Simulation summary

| crystal | functional | remark | ΔE_elec of reaction [eV] | free energy change of the reaction at 200 °C, 1 bar of each gas [eV] | free energy change of the reaction at 300 °C, 1 bar of each gas [eV] | free energy change of the reaction at 400 °C, 1 bar of each gas [eV] |
|---|---|---|---|---|---|---|
| reaction of W(C6H6)2 gas with 18 CH3CH(CH3)OH gas to form solid tungsten, 18 CH3C(CH3)O(g) and 12 CH4(g) | r²SCAN+rVV10//rev-vdW-DF2 | this method missed its lab check, putting depositions too far uphill | -1.70 | -12.69 | -14.63 | -16.57 |